First-principles data

harmonic transition-state theory on RPBE//rev-vdW-DF2 predicts that the reaction WOCl4* → WCl4* + O* on Si-terminated tetragonal WSi2(112) precovered with 12.1 O per nm² (1.24 nm² cell) (remark: the barrier may be far too high, as the path may not begin at the reactant's lowest pose; the surface itself rearranges; the layer rearranges into a higher form than its reference, and a lower one may exist; may include a further rebuilding of the surface; may be too fast, as any rise to the separated fragments isn't counted) has a decadic logarithm of the reactive sticking coefficient at 300 °C in the absence of blocking by the layer of -33.9.

harmonic transition-state theory on rev-vdW-DF2 gives the reaction MoO2F2* → MoO2F* + F* on Mo(110) precovered with 10.7 Si per nm² (1.12 nm² cell) (remark: this method missed its lab check on clean surfaces' barriers; no saddle, as the path falls straight to the products; may be too fast, as any rise to the separated fragments isn't counted) a log10 of the reaction probability per gas-surface collision at 300 °C of 0.0.

harmonic transition-state theory on optB88-vdW//rev-vdW-DF2 predicts that the reaction Ru(chd)(CO)3* → Ru(cyclo[CH2CHCHCHCHCH])(CO)3* + H* on Ru(10-15) precovered with 1.2 chd per nm² (1.69 nm² cell, chd: 1,3-cyclohexadiene) (remark: the same calculation in rev-vdW-DF2 missed its lab check on clean surfaces' barriers; no saddle, as the path falls straight to the products; may be too fast, as any rise to the separated fragments isn't counted) has a decadic logarithm of the reactive sticking coefficient at 300 °C in the absence of blocking by the layer of 0.0.

harmonic transition-state theory on optB88-vdW//rev-vdW-DF2 gives the bond-breaking step CH3CH2OH* → CH3CHOH* + hydrogen adatom on rhodium (111) with a preadsorbed PF3 density of 3.0 nm⁻² (supercell area of 1.01 nm²) (remark: the same calculation in rev-vdW-DF2 missed its lab check on clean surfaces' barriers; any barrier to entering the layer is left out) a decadic logarithm of the reactive sticking coefficient at 300 °C in the absence of blocking by the layer of -1.2.

harmonic transition-state theory on optB88-vdW//rev-vdW-DF2 gives the reaction N2H4* → 2 NH2* on Ir(111) precovered with 1.2 (EtCp) per nm² (supercell area of 1.61 nm²) (remark: the same calculation in rev-vdW-DF2 missed its lab check on clean surfaces' barriers; any barrier to entering the layer is left out) a decadic logarithm of the reactive sticking coefficient at 300 °C in the absence of blocking by the layer of 0.0.

harmonic transition-state theory on RPBE//rev-vdW-DF2 predicts that the reaction Co(acac)2* → Co(CH3C(O)CHC(CH2)O)(acac)* + H* on Si-terminated CoSi2(111) precovered with 16.1 Si per nm² (1.49 nm² cell, acac: acetylacetonate) (remark: may be too fast, as any rise to the separated fragments isn't counted) has a log10 of the reaction probability per gas-surface collision at 300 °C of -18.2.

harmonic transition-state theory on RPBE//rev-vdW-DF2 predicts that the Si2Cl6* → 2SiCl3* step on Si-terminated NbSi2(10-12) + 13.7 F/nm² (supercell area of 1.53 nm²) (remark: the barrier may be too high, as the path starts above the reactants' lowest state; the surface itself rearranges; the layer rearranges into a higher form than its reference, and a lower one may exist; may include a further rebuilding of the surface; no saddle, and the path may rise further; may be too fast, as any rise to the separated fragments isn't counted) has a decadic logarithm of the reactive sticking coefficient at 300 °C in the absence of blocking by the layer of -37.4.

harmonic transition-state theory on RPBE//rev-vdW-DF2 predicts that the reaction NiCp(NO)* → Ni(cyclo[CCHCHCHCH])(NO)* + H* on Al/Ni-terminated NiAl(110) precovered with 3.0 (Cp) per nm² (supercell area of 1.64 nm²) (remark: any barrier to entering the layer is left out; may be too fast, as any rise to the separated fragments isn't counted) has a decadic logarithm of the reactive sticking coefficient at 300 °C in the absence of blocking by the layer of -25.7.

harmonic transition-state theory on r²SCAN+rVV10//rev-vdW-DF2 gives the reaction Cu(hfac)(vtms)* → Cu(hfac)* + vtms* on Al-terminated θ-CuAl2(001) precovered with 13.7 H per nm² (1.83 nm² cell, hfac: hexafluoroacetylacetonate, vtms: vinyltrimethylsilane, SiC5H12) (remark: the same calculation in rev-vdW-DF2 missed its lab check on clean surfaces' barriers; the barrier may be far too high, as the path may not begin at the reactant's lowest pose; the saddle has no imaginary mode on a rigid slab; the surface itself rearranges; the layer rearranges into a higher form than its reference, and a lower one may exist; may include a further rebuilding of the surface; may be too fast, as any rise to the separated fragments isn't counted; further bonds break past the saddle) a decadic logarithm of the reactive sticking coefficient at 300 °C in the absence of blocking by the layer of 0.0.

harmonic transition-state theory on RPBE//rev-vdW-DF2 predicts that the reaction TiI4* → TiI3* + I* on Si-terminated C54-TiSi2(111) precovered with 5.9 I per nm² (1.36 nm² cell) (remark: the layer has a lower arrangement that the search missed; the surface itself rearranges; only an estimate, as no saddle converged; may be too fast, as any rise to the separated fragments isn't counted) has a decadic logarithm of the reactive sticking coefficient at 300 °C in the absence of blocking by the layer of -48.7.

harmonic transition-state theory on RPBE//rev-vdW-DF2 gives the reaction SiH3Cl* → SiH3* + Cl* on Si-terminated IrSi(011) (axes b < a < c) precovered with 4.4 PF3 per nm² (1.57 nm² cell) (remark: only an estimate, as no saddle converged) a decadic logarithm of the reactive sticking coefficient at 300 °C in the absence of blocking by the layer of -20.6.

harmonic transition-state theory on r²SCAN+rVV10//rev-vdW-DF2 predicts that dissociation of adsorbed SiH3CH3 into SiH2CH3* and H* on the Ni/Si-terminated (111) surface of NiSi at an EtCp precoverage of 1.9 nm⁻² (supercell area of 1.54 nm²) (remark: the same calculation in rev-vdW-DF2 missed its lab check on clean surfaces' barriers; any barrier to entering the layer is left out; no saddle was found on the path) has a decadic logarithm of the reactive sticking coefficient at 300 °C in the absence of blocking by the layer of -0.1.

harmonic transition-state theory on r²SCAN+rVV10//rev-vdW-DF2 gives MoF5* → MoF4* + F* on Si-terminated Mo3Si(110) with 14.8 F nm⁻² preadsorbed (supercell area of 1.35 nm²) (remark: the same calculation in rev-vdW-DF2 missed its lab check on clean surfaces' barriers; the layer has a lower arrangement that the search missed; the surface itself rearranges; the layer rearranges into a higher form than its reference, and a lower one may exist; may include a further rebuilding of the surface; only an estimate, as no saddle converged; may be too fast, as any rise to the separated fragments isn't counted) a decadic logarithm of the reactive sticking coefficient at 300 °C in the absence of blocking by the layer of -8.6.